When the (11-20) surface of PbCdSe2 (R-3m) (8.3 Å film) is calculated with RPBE, the valence band maximum below the vacuum level is 4.71 eV.